formula  space group  case  method  E − E(R3̄ order, 73% unlike pairs) [meV/atom]
Lu₂ScAlO₆  R3̄  R3̄-ordered, unlike-pair fraction 64%  GGA-PBEsol  39.30